Simulation summary

At the HSE06-D3(BJ)//r2SCAN+rVV10 level, the reaction O-[C4H12NSi]* + Ru(EtCp)2 → O-Ru(EtCp)* + [C4H12NSi]EtCp (Ru(EtCp)2 = bis(ethylcyclopentadienyl)ruthenium) at a full inhibitor layer of bis(dimethylamino)dimethylsilane (bound by SiMe2(NMe2)2 + H* → SiC4H12N* + C2H7N; 0.7 per nm²) on SiOCH, modeled as methylated amorphous SiO₂ with 2.8 Si-CH₃ and 1.4 OH per nm² (1.45 nm² cell) (remark: not checked against measurements; one patch of a glass that a learned potential made; the slab may have a lower form) shows an E(adsorbed products) − E(separated reactants) of 3.18 eV and a reaction energy from the separated reactants to the separated products of 3.67 eV.
At the r2SCAN+rVV10//rev-vdW-DF2 level, the dissociation of SiClI₂* into SiClI* and I* on the Si-terminated TiSi(210) surface (lattice parameters b < c < a) (remark: not checked against measurements) shows a surface reaction energy ΔE, each adsorbate in its own cell of -0.09 eV.
At the RPBE//rev-vdW-DF2 level, F atom transfer from adsorbed SiCl₂F₂ to the Si-terminated (112) surface of tetragonal WSi₂, leaving SiCl₂F* (remark: not checked against measurements) shows a surface reaction energy ΔE, each adsorbate in its own cell of -1.14 eV.
At the optB88-vdW//rev-vdW-DF2 level, the elementary step B2* → 2B* on the Ru(0001) surface (remark: not checked against measurements) shows a surface reaction energy ΔE, each adsorbate in its own cell of 0.06 eV.
At the RPBE//r2SCAN+rVV10 level, the etch step *OH + *OH → *O + H2O(g) (H2O forming from OH and a neighbouring OH; once the site has reacted with 2 HCl) on bare (0001) face of alpha-phase Al₂O₃ (1.37 nm² cell) (remark: not checked against measurements; other bonds change too; the initial surface may have a lower form) shows an E_rxn to the separated products, best site found of 1.52 eV.
According to optB88-vdW//rev-vdW-DF2, the dissociation of Al(CH₃CH(CH₂)CH₃)F₂* into Al(CH₃CH(CH₂)CH₃)F* and F* on Al-terminated γ-TiAl(110) (remark: this method puts whole depositions too far uphill) has a surface reaction energy ΔE, each adsorbate in its own cell of 0.46 eV.
At the optB88-vdW//rev-vdW-DF2 level, the H-transfer step from adsorbed HCO to the Co(0001) surface, HCO* → CO* + H* (remark: not checked against measurements) shows a surface reaction energy ΔE, each adsorbate in its own cell of -1.05 eV.
According to r2SCAN+rVV10, the reaction [CH3O3S]* + HfCp(NMe2)3 → NMe2* + [CH3O3S]Hf(C5H5)(NMe2)2* (HfCp(NMe2)3 = (cyclopentadienyl)tris(dimethylamido)hafnium) at a full inhibitor layer of methanesulfonic acid (bound by MeSO3H + OH* → CH3SO3* + H2O; 4.2 per nm²) on amorphous HfO₂ film surface with an areal OH density of 6.7/nm² (1.19 nm² cell) (remark: not checked against measurements; in the adsorbed product the ligand only bridges to the surface; one patch of a glass that a learned potential made; other bonds change too) has an E(adsorbed products) − E(separated reactants) of -0.30 eV.